- InLa12Ni6 in Im-3, no. 204: r²SCAN states at the Fermi level per eV per atom of its element (La 5d) 1.03, states at the Fermi level per eV per atom of its element (La 4f) 0.11, states at the Fermi level per eV per atom of its element (Ni 3d) 0.26, states at the Fermi level per eV per atom of its element (In 5s) 0.045, states at the Fermi level per eV per atom of its element (In 5p) 0.36